Br loss from SiBr2I2* to give SiBrI2* and Br* on the Si-terminated (210) facet of TiSi (axis convention b < c < a) was studied in rev-vdW-DF2 (remark: this method missed its lab check; an adsorbate has partly split; an earlier saddle may be higher; it probably has a faster way to split; the saddle is mainly another motion than the bond's breaking), where its activation barrier from the adsorbed reactant equals 0.13 eV. the gas-phase dissociative ionization e⁻ + Zn(NHtBu)2 → Zn(NHtBu) + NHtBu⁺ (rearranged) + 2 e⁻ was studied in ωB97M-V//ωB97X-D3(BJ) (remark: not checked against measurements), where its thermochemical threshold energy at 0 K equals 8.35 eV. Si incorporated on the Zr sublattice (SiZr) in Pb2ZrTiO6 (space group R3m) was studied in r2SCAN with HSE06 band edges (remark: a further charge may be stable), where its highest stable charge equals 2 e and its lowest stable charge equals 0.00 e. Within r2SCAN+rVV10//rev-vdW-DF2, scission of surface-bound CCHCHCHCHC into surface-bound CHCHCHCHC and a carbon adatom on Ir(111) (remark: not checked against measurements) is found to have a reaction energy (each species adsorbed separately) of 0.00 eV. Within r2SCAN on r2SCAN+rVV10 geometries, a surface Mo atom (bonded to 10 Mo, and to Cl and Hf of the adsorbate; level with the adsorbate-free surface's top heavy atom; one of 2 alike) beside intact adsorbed HfCp2Cl2 on pristine Mo(110) (coverage 0.89 per nm²) (remark: at best metastable, as a reacted form is lower) is found to have a Bader charge of Mo (ground state) of 0.03 e and a Bader charge of Mo (with the core hole, counting its charge) of -0.42 e. ZrO2:La (Pca2₁, La on 6.25% of cation sites, 1.56% of O sites vacant for charge balance), dopants filling adjacent (010) cation planes in turn (stress-free, Zr30La2O63 cell) was studied in r2SCAN+rVV10, where its volume per cation site equals 34.55 Å³ and its mean polar displacement of the anions from their fluorite sites equals 0.275 Å. One CH4 molecule in Si40C44H60 model of a-SiC:H at 42 at% H (at one cell's bottleneck, centred 1.52 Å from the nearest atom of the undisturbed glass, closest contact H to H 1.77 Å, at the transition state) was studied in r2SCAN+rVV10 (remark: the glass is a bond-switching model; a lower path may be missing), where its Bader charge of the molecule equals 0.00 e, its longest bond length in the molecule equals 1.089 Å, its largest displacement of an atom of the glass equals 1.27 Å and its strain energy of the glass equals 0.61 eV. A Cl atom (bonded to 2 Zr of the surface) of the adsorbed product of the step HfCl4 → HfCl3* + Cl* on clean (-111) face of ZrO2 in the monoclinic phase (coverage 0.75 per nm²) was studied in r2SCAN+rVV10 (remark: the product may have lower forms), where its shortest bond length Cl-Zr (to the surface) equals 2.56 Å, its longest bond length Cl-Zr (to the surface) equals 3.04 Å and its height above the adsorbate-free surface's top heavy atom equals 0.9 Å. Within scalar-relativistic r2SCAN, a single gas-phase pair of neutral Rb and La atoms (lowest electronic state found, relative to the separate atoms) (remark: not checked against measurements) is found to have an interaction energy (0.8 Å apart) of 604.8 eV, an interaction energy (0.9 Å apart) of 389.8 eV and an interaction energy (1 Å apart) of 262.4 eV. Within r2SCAN+rVV10, the reaction O-SiPh(OMe)2* + H2O → O-Si(OH)(OMe)2* + C6H6 (co-reactant's ligand exchange; following O-H* + SiPh(OMe)3 → O-SiPh(OMe)2* + MeOH; the grafted Si is bonded to one O of the surface) on α-cristobalite SiO2(101) with 4.9 single silanols per nm² (1.63 nm² cell) is found to have a Bader charge of the reacting Si atom at the transition state of 3.26 e, a Bader charge of the reacting C atom at the transition state of -0.61 e, a Bader charge of the reacting O atom at the transition state of -1.31 e and a Bader charge of the reacting H atom at the transition state of 0.42 e. An O atom (neighbours Ga at 1.90 Å (which has 4 O), Zn at 2.11 Å (4 O), In at 2.25 Å (5 O), In at 2.26 Å (6 O); 2.52 Å from the defect) at an O vacancy holding one H (charge -1; as H on metal; the missing O was bonded to 2 In, 1 Ga and 1 Zn; nearest metals Zn at 1.9 Å, Ga at 2.0 Å, In at 2.1 Å, In at 2.4 Å and Ga at 3.4 Å) in a-In–Ga–Zn–O with cation ratio In:Ga:Zn = 3:1:2 was studied in r2SCAN ΔSCF (remark: not checked against measurements; a learned potential made the glass; it may ionize in a larger cell; metals trap two of the electrons, and in HSE06 such forms are almost never as stable as charge +1; without the cell's charged background, about 0.2 eV higher per unit of positive charge), where its core-level O 1s binding-energy shift (relative to its element's mean in the defect-free film) equals 0.68 eV. Within rev-vdW-DF2, surface decomposition of Al(C2H5)Cl* to Al(C2H5)* + Cl* on the Al termination of RuAl(100) is found to have a Al-Cl distance in the transition state (breaking bond) of 3.86 Å, a magnitude of the transition state's imaginary frequency (rigid slab) of 8 cm-1, a net Bader charge on the adsorbate in the transition state of 0.07 e and a zero-point correction to the forward barrier of -0.01 eV. Within ωB97M-V//ωB97X-D3(BJ), gaseous MnOBr2 (name: dibromooxomanganese) (remark: not checked against measurements; spin-contaminated) is found to have a vertical ionization energy of 10.68 eV, an adiabatic electron affinity of 3.77 eV and an anion vertical detachment energy of 4.57 eV. Na incorporated on the Si sublattice (NaSi) in beta-Si3N4 (charge -3, no free-carrier scattering, 1e20 defects/cm³, 300 K, relaxation-time approximation) was studied in PBEsol (partly with r2SCAN force constants) + T-matrix and Boltzmann transport (remark: the same calculation in r2SCAN missed its lab check on dopants that give free carriers; the defect's scattering is probably a little low; this method makes the pure crystal's conductivity far too high), where its phonon frequency (below which 50% of the heat is carried) equals 2.6 THz and its phonon mean free path (below which 50% of the heat is carried) equals 210 nm. Within RPBE ΔSCF on r2SCAN+rVV10 geometries, an In atom (bonded to 3 C, and to O of the surface) of intact adsorbed InMe3 on TiN(111), with a full layer of O in the places of the next N, and H on one O in three (coverage 1.08 per nm²) (remark: its lab check passed, but had no case like this; an idealized termination; its calibration, in a metal, may not carry over; the hole is probably overscreened in this small cell) is found to have a core-level In 3d5/2 binding energy (from the Fermi level, calibrated to one measured line) of 444.36 eV. Within PBE0-D3(BJ)//ωB97X-D3(BJ), the gas-phase dissociative electron attachment e⁻ + BBr3(py) → BBr2(py) + Br⁻ (py: pyridine) (remark: not checked against measurements) is found to have a thermochemical threshold energy at 0 K of -0.35 eV. the MoSi2(10-11) surface reaction CH2CHCH* → CHCHCH* + H* (hexagonal crystal structure, Si-terminated slab) was studied in r2SCAN+rVV10//rev-vdW-DF2 (remark: the same calculation in rev-vdW-DF2 missed its lab check), where its activation barrier from the adsorbed reactant equals 0.59 eV. Within ωB97M-V//ωB97X-D3(BJ), gaseous CH2F2 (name: difluoromethane) is found to have an adiabatic ionization energy of 12.40 eV. Within r2SCAN+rVV10+SOC, fluorine ad-atom on a single freestanding sheet of 2H-phase WS2 (remark: such values missed their lab check) is found to have a transition level above valence band (+1/0) of 0.16 eV, a transition level below conduction band (+1/0) of 1.56 eV, a transition level relative to the vacuum level (+1/0) of -5.57 eV, a transition level above valence band (0/-1) of 0.82 eV, a transition level below conduction band (0/-1) of 0.89 eV and a transition level relative to the vacuum level (0/-1) of -4.90 eV. Within DD-r2SCAN, a Tc interstitial (Tc_i) in Si-I (in its lowest form at each charge) is found to have a relaxation volume (charge 0) of 1.1 Å³, a slope of the formation energy with tensile biaxial strain in the (001) plane (charge 0, minimum over orientations) of -23 meV/%, a slope of the formation energy with tensile biaxial strain in the (001) plane (charge 0, maximum over orientations) of -1 meV/%, a slope of the formation energy with tensile strain under uniaxial stress along [110] (charge 0, minimum over orientations) of -11 meV/% and a slope of the formation energy with tensile strain under uniaxial stress along [110] (charge 0, maximum over orientations) of -1 meV/%. interstitial H in amorphous In-Zn-O with an In/Zn atomic ratio of 1/1 (charge -1, with H bonded to In at 1.84 Å, Zn at 1.93 Å, and 2.42 Å from the nearest O) was studied in r²SCAN (remark: a learned potential made the glass; this method's wavenumbers just missed their lab check), where its highest harmonic wavenumber of H equals 1460 cm-1 and its Bader charge of H equals -0.44 e. Within transition-state theory on optB88-vdW//r2SCAN+rVV10 (no better than guessing on published processes), the initial uptake of (cyclopentadienyl)tris(dimethylamido)hafnium after the inhibitor (dimethylamino)trimethylsilane (100 Pa; a layer with a one-molecule gap in each cell wherever it stays) on bare Cu(111) versus amorphous HfO2 with 6.7 OH per nm² (precursor at 10 Pa) (remark: r2SCAN+rVV10 missed its lab check on sticking probabilities; first steps on ideal surfaces, not a film's selectivity; one patch of a glass that a learned potential made; this approach missed its lab check on selectivity; uptake on Cu(111) may be too high; uptake on HfO2 is rough) is found to have a log10 of the uptake rate on Cu(111) over that on HfO2 (250 °C) of 4.8. the decomposition of adsorbed SiClOCH(CH2N(CH3)2)(CH3) to adsorbed SiOCH(CH2N(CH3)2)(CH3) and adsorbed Cl over the Ni/Si-terminated (111) surface of NiSi was studied in harmonic transition-state theory on r2SCAN+rVV10//rev-vdW-DF2 (remark: the same calculation in rev-vdW-DF2 missed its lab check on barriers), where its log10 of the forward rate constant in s⁻¹ (200 °C) equals 8.3, its log10 of the forward rate constant in s⁻¹ (300 °C) equals 9.1, its log10 of the forward rate constant in s⁻¹ (400 °C) equals 9.6 and its log10 of the backward rate constant in s⁻¹ (300 °C, per site at unit coverages) equals 1.0. the GeBrI + I⁻ channel of DEA to gaseous GeBrI2 was studied in r2SCAN-D4//ωB97X-D3(BJ) (remark: not checked against measurements), where its thermochemical threshold energy at 0 K equals -1.84 eV.